With r2SCAN+rVV10, we obtain for free-standing monolayer InSe (remark: such values missed their lab check) an absolute VBM energy (vacuum level = 0) of -6.27 eV.
Calculations on fluorinated rutile TiO2(110), with 5.2 terminal F and 5.2 bridging F per nm² with r2SCAN+rVV10 (remark: this level lies at the slab's back; the surface is metastable, as it has a lower form; a thin slab's edges, which may be those of its other face) yield a VBM energy with respect to the vacuum level of -9.07 eV and an energy of the bottom of the conduction band, with the vacuum level as zero of -6.97 eV.
Calculations on monolayer MoS2 under 1.5% of biaxial tension with HSE06+D3(BJ)//r2SCAN+rVV10 (remark: a thin slab's edges, which may be those of its other face) yield a valence band maximum relative to the vacuum level of -6.31 eV and a conduction band minimum relative to the vacuum level of -4.50 eV.
With r2SCAN+rVV10 with spin–orbit coupling, we obtain for free-standing monolayer WSi2N4 (remark: such values missed their lab check) an absolute VBM energy (vacuum level = 0) of -5.22 eV.
With HSE06+D3(BJ)//r2SCAN+rVV10, we obtain for bare GaAs(110) (remark: a thin slab's edges, which may be those of its other face) a valence band maximum relative to the vacuum level of -5.33 eV and a conduction band minimum relative to the vacuum level of -4.00 eV.
Calculations on monolayer MoTe2 with r2SCAN+rVV10 (remark: a thin slab's edges, which may be those of its other face) yield a valence band maximum relative to the vacuum level of -5.07 eV and a conduction band minimum relative to the vacuum level of -3.90 eV.
Calculations on Ge(100)-(2×1), with one OH and one H on each dimer, and every OH on the same side of the row with HSE06//r2SCAN+rVV10 (remark: a thin slab's edges, which may be those of its other face) yield a VBM energy with respect to the vacuum level of -5.28 eV and an energy of the bottom of the conduction band, with the vacuum level as zero of -3.57 eV.
Calculations on free-standing monolayer 1T-HfS2 with dielectric-dependent range-separated hybrid r2SCAN (remark: such values missed their lab check) yield an absolute VBM energy (vacuum level = 0) of -7.50 eV.
Calculations on free-standing monolayer MoSi2N4 with r2SCAN+rVV10 with spin–orbit coupling (remark: such values missed their lab check) yield an absolute VBM energy (vacuum level = 0) of -5.47 eV.
With HSE06 hybrid DFT, we obtain for free-standing monolayer GeS (puckered) (remark: such values missed their lab check) an absolute VBM energy (vacuum level = 0) of -5.59 eV.
Calculations on bare Si0.5Ge0.5(100), with buckled dimers (p(2×2)) with HSE06//r2SCAN+rVV10 (remark: one random arrangement of the alloy; a thin slab's edges, which may be those of its other face) yield a VBM energy with respect to the vacuum level of -5.38 eV and an energy of the bottom of the conduction band, with the vacuum level as zero of -4.62 eV.
With HSE06//r2SCAN+rVV10, we obtain for bare rutile GeO2(110) (remark: a thin slab's edges, which may be those of its other face) a VBM energy with respect to the vacuum level of -9.12 eV and an energy of the bottom of the conduction band, with the vacuum level as zero of -5.63 eV.
Calculations on bare α-Al2O3(0001) with r2SCAN+rVV10 (remark: a thin slab's edges, which may be those of its other face) yield a valence band maximum relative to the vacuum level of -6.64 eV and a conduction band minimum relative to the vacuum level of -1.28 eV.
Calculations on free-standing monolayer 1T-PtS2 with r2SCAN+rVV10 with spin–orbit coupling (remark: such values missed their lab check) yield an absolute VBM energy (vacuum level = 0) of -6.60 eV.